Calculated properties

- the reaction Al(C2H5)(acac)* → Al(C2H5)* + acac* on Al/Co-terminated CoAl(110), acac: acetylacetonate: rev-vdW-DF2 (remark: this method puts whole depositions too far uphill; the program warned about an electronic state) reaction energy E_rxn, non-interacting separate adsorbates 0.53 eV